the aqueous conversion of [CeO(H2O)6]²⁺ (pentagonal bipyramidal, singlet) to [CeO(H2O)7]²⁺ (dodecahedral, singlet), balanced by liquid water by LC-ωPBE-D3(BJ)/SMD//B3LYP-D4 with no outer waters (remark: not checked against measurements) -> standard Gibbs energy change at 25 °C 7.8 kJ/mol
aqueous conversion of [VOF2(OH)(H2O)2] (distorted octahedral, singlet) to [VOF2(OH)] (tetrahedral, singlet), reaction balanced with liquid water by ωB97M-V/SMD//B3LYP-D4 with no outer waters (remark: not checked against measurements) -> standard Gibbs energy change at 25 °C -2.9 kJ/mol
aqueous conversion of [ZrF(OH)2(H2O)4]⁺ (pentagonal bipyramidal, singlet) to [ZrF(OH)2(H2O)3]⁺ (octahedral, singlet), reaction balanced with liquid water by ωB97M-V/SMD//B3LYP-D4 with no outer waters (remark: not checked against measurements) -> standard Gibbs energy change at 25 °C -11.9 kJ/mol
aqueous conversion of [ZrCl(OH)(H2O)6]²⁺ (dodecahedral, singlet) to [ZrCl(OH)(H2O)4]²⁺ (octahedral, singlet), reaction balanced with liquid water by r²SCAN-D4/SMD//B3LYP-D4 with no outer waters (remark: not checked against measurements) -> standard Gibbs energy change at 25 °C 11.1 kJ/mol
aqueous conversion of [VCl(OH)(H2O)4]⁺ (octahedral, triplet) to [VCl(OH)(H2O)3]⁺ (trigonal bipyramidal, triplet), reaction balanced with liquid water by LC-ωPBE-D3(BJ)/SMD//B3LYP-D4 with no outer waters (remark: not checked against measurements) -> standard Gibbs energy change at 25 °C 19.0 kJ/mol
aqueous conversion of [Ni(C5H7NO4)(H2O)3] (octahedral, triplet, ligand bound by 1 amine N and 2 carboxyl O) to [Ni(C5H7NO4)(H2O)4] (octahedral, triplet, ligand bound by 1 amine N and 1 carboxyl O), balanced by liquid water; ligand, in any protonation state: L-glutamate by PBE0-D3(BJ)/SMD//B3LYP-D4 with no outer waters (remark: not checked against measurements) -> standard Gibbs energy change at 25 °C 26.5 kJ/mol
aqueous conversion of [TiF(OH)(H2O)4]²⁺ (octahedral, singlet) to [TiF(OH)(H2O)5]²⁺ (pentagonal bipyramidal, singlet), reaction balanced with liquid water by ωB97M-V/SMD//B3LYP-D4 with 12 explicit outer waters and a learned potential's vibrations (remark: not checked against measurements; unsure by about 10 kJ/mol; a structure keeps a stray imaginary mode) -> standard Gibbs energy change at 25 °C 26.0 kJ/mol
aqueous conversion of [SbF2(OH)(H2O)2] (distorted square pyramidal, singlet) to [SbF2(OH)] (trigonal pyramidal, singlet), reaction balanced with liquid water by LC-ωPBE-D3(BJ)/SMD//B3LYP-D4 with no outer waters (remark: not checked against measurements) -> standard Gibbs energy change at 25 °C -21.8 kJ/mol
aqueous conversion of [Ru(C2H7NO)2(H2O)2]³⁺ (octahedral, doublet, ligand bound by 2 alcohol OH and 2 amine N, protonated at coordinated alcohol O ×2) to [Ru(C2H7NO)2(H2O)4]³⁺ (octahedral, doublet, ligand bound by 2 amine N, protonated at alcohol O ×2), balanced by liquid water; ligand, in any protonation state: ethanolamine by ωB97M-V/SMD//B3LYP-D4 with no outer waters (remark: not checked against measurements) -> standard Gibbs energy change at 25 °C 42.7 kJ/mol
the aqueous conversion of [Mn(NH2OH)(OH)(H2O)4]⁺ (octahedral, sextet, ligand bound by 1 amine N, protonated at O on N) to [Mn(NH2O)(H2O)4]⁺ (trigonal bipyramidal, sextet, ligand bound by 1 O on N), balanced by liquid water; ligand, in any protonation state: hydroxylamine by r²SCAN-D4/SMD//B3LYP-D4 with no outer waters (remark: not checked against measurements) -> standard Gibbs energy change at 25 °C 23.1 kJ/mol
the aqueous conversion of [Sc(C5H7O2)(H2O)5]²⁺ (capped trigonal prismatic, singlet, ligand bound by 2 carbonyl O) to [Sc(C5H7O2)(H2O)6]²⁺ (square antiprismatic, singlet, ligand bound by 2 carbonyl O), balanced by liquid water; ligand, in any protonation state: acetylacetonate by PBE0-D3(BJ)/SMD//B3LYP-D4 with no outer waters (remark: not checked against measurements) -> standard Gibbs energy change at 25 °C 16.9 kJ/mol
the aqueous conversion of [Cu(C5H5N)(H2O)4]²⁺ (square pyramidal, doublet, ligand bound by 1 ring N) to [Cu(C5H5N)(H2O)5]²⁺ (octahedral, doublet, ligand bound by 1 ring N), balanced by liquid water; ligand, in any protonation state: pyridine by ωB97M-V/SMD//B3LYP-D4 with 12 explicit outer waters and a learned potential's vibrations (remark: not checked against measurements; unsure by about 10 kJ/mol) -> standard Gibbs energy change at 25 °C 7.0 kJ/mol